[r2SCAN+rVV10 with HSE06 band edges] La₂Hf₂O₇(110) on a PtO₂(010) substrate: valence offset (film less substrate) = -0.49 eV, conduction offset (film less substrate) = 3.30 eV
[DFT (r2SCAN)] substitutional B on Ge or Si sites at the Si₀.₇₅Ge₀.₂₅/Si(001) interface, 1.69 × 10¹⁴ atoms per square centimeter (remark: the alloy is an ordered stand-in): energy relative to the main interface site (in place of Si, in the interior of Si0.75Ge0.25) = -0.02 eV
[r2SCAN+rVV10] I4/mmm WSi2(001) on I4/mmm Cs2HgO2(001): shortest distance across = 3.56 Å, interface dipole = 1.82 eV
[r2SCAN+rVV10] Hf₃Al₃C₅(0001)/TiS₃(001) stack: shortest distance across = 2.30 Å, interface dipole = -1.37 eV
[r2SCAN+rVV10] Na(110)/Gd₂O₃(110) stack: shortest distance across = 2.21 Å, interface dipole = 1.46 eV
[r2SCAN+rVV10] NiSi(001)/cubic C(100) stack: shortest distance across = 1.90 Å, interface dipole = -1.30 eV
[r2SCAN+rVV10] Ti₅Al₂C₃(0001)/hexagonal MoS₂(0001) stack (remark: this method failed a lab check: work of separation): work of separation = 2.99 J/m²
[HSE06 with r2SCAN's spin-orbit shift] 1L-GaTe/1L-MoSTe: calculated lower sheet's gap = 1.490 eV, calculated upper sheet's gap = 2.105 eV
[r2SCAN+rVV10] hexagonal NbN(101̄0)/Si₂N₂O(010) stack: shortest distance across = 1.79 Å, interface dipole = -0.69 eV
[r2SCAN+rVV10 with HSE06 band edges] AlN(112̄0) with a Sr(111) overlayer: electron barrier = 2.53 eV
[DFT (r2SCAN)] Ir₂Si/Si(111) Schottky contact, with segregated Se: interface energy = -0.08 J/m²
[r2SCAN+rVV10] Pd₂Si(112̄1)/ScS(100) stack: work of separation = 1.62 J/m², shortest distance across = 2.61 Å, contact potential = 2.29 eV
[r2SCAN+rVV10] Pm-3m TmIn3(111) on R3m MoS2(0001) (remark: this method failed a lab check: work of separation): work of separation = 0.65 J/m²
[r2SCAN+rVV10] GdScO₃(001)/orthorhombic SrZrO₃(001) stack: work of separation = 3.20 J/m², shortest distance across = 2.08 Å, interface dipole = 0.06 eV
[HSE06 + SOC] junction between Zn₀.₂₅Mg₀.₇₅S₀.₇₅Se₀.₂₅ and Ge, pseudomorphic on GaAs(110) (remark: this method failed a lab check: barrier for electrons): electron barrier from the first layer into the second = -0.307 eV
[r2SCAN+rVV10] GaAs(100) on an InGaP₂(001) [zincblende (100)] substrate, lattice match 4 (remark: not checked against measurements): valence offset (film less substrate) = 0.30 eV, conduction offset (film less substrate) = -0.15 eV [expt.: the interface of Ga0.5In0.5P with GaAs: valence band offset 262 meV (GaAs's edge is the higher, film, lattice-matched, from band gap difference of 483 meV minus measured conduction band offset, infrared intersubband absorption), conduction band offset 221 meV (Ga0.5In0.5P's edge is the higher, film, lattice-matched, from well depth fitted to low-temperature absorption spectrum, infrared intersubband absorption)]
[r2SCAN+rVV10] FeCo(110)/CuGaO₂(011̄2) stack (remark: this method failed a lab check: work of separation): work of separation = 1.74 J/m²
[DFT (r2SCAN)] Sc3RuC4 on BeTe(110): interface energy = -0.49 J/m²
[r2SCAN+rVV10 with HSE06 band edges] ZnSiAs₂(110) on an AlInP₂(100) [zincblende (110)] substrate, lattice match 2 (remark: not checked against measurements): valence offset (film less substrate) = 0.57 eV, conduction offset (film less substrate) = 0.08 eV
[DFT (r2SCAN)] InTl/amorphous HfO₂ stack (remark: a learned potential made the glass): work function of the parted electrode = 3.643 eV, unrelaxed work of separation = 0.352 J/m²
[DFT (r2SCAN)] WSi₂/O-terminated diamond(100) Schottky contact: interface energy = -1.55 J/m²
[r2SCAN+rVV10] Pd₂Si(101̄1) with a Ru(0001) overlayer: work of separation = 3.48 J/m², work of adhesion (at most twice the metal's surface energy) = 3.48 J/m², contact angle = 86 degrees, spacing = 1.85 Å
[DFT (r2SCAN)] crystalline W₃MoC₄/amorphous ZrO₂ stack, interfacial oxygen 4.5 nm⁻² (remark: a learned potential made the glass; this method failed its lab check): effective work function = 5.068 eV
[r2SCAN+rVV10] MnF₂(100)/ScAlN₂(010) [wurtzite (10-10)] stack: work of separation = 2.50 J/m², shortest distance across = 2.06 Å, interface dipole = 2.27 eV
[r2SCAN with HSE06 band edges] Lu5Si3 on Si(001), with segregated Er (remark: this method failed its lab check; 4f levels left out): electron barrier = 0.16 eV, hole barrier = 0.96 eV
[r2SCAN+rVV10] LaAlO₃(101̄4) with a Cr(110) overlayer: spacing = 1.48 Å
[r2SCAN+rVV10] SnO₂(110) with a Pd(001) overlayer (remark: this method failed a lab check: a work of adhesion's change between two substrates): work of separation = 1.71 J/m², work of adhesion (at most twice the metal's surface energy) = 1.71 J/m², contact angle = 101 degrees
[r2SCAN with HSE06 band edges] WGe2 on Si(110): electron barrier = 0.60 eV, hole barrier = 0.52 eV
[r2SCAN+rVV10 with HSE06 band edges] film of TiTc(110) on K₂SiF₆(110) (remark: this method failed a lab check: a barrier's change between two metals on one substrate): electron barrier = 2.86 eV, hole barrier = 7.35 eV
[r2SCAN with HSE06 band edges] YPt₂/AlGaN₂(0001̄) Schottky contact (remark: this method failed its lab check): electron barrier = 0.84 eV, hole barrier = 3.34 eV
[r2SCAN with hybrid band edges] amorphous B0.9Al0.1O1.29N0.14 on GaN (remark: a learned potential made the glass; this method failed a lab check: barrier for electrons): electron barrier = 4.686 eV
[r2SCAN+rVV10] P63mc MgTe(11-20) on Pnma Ba3GeO(010): work of separation = 0.86 J/m², shortest distance across = 1.90 Å, interface dipole = 1.38 eV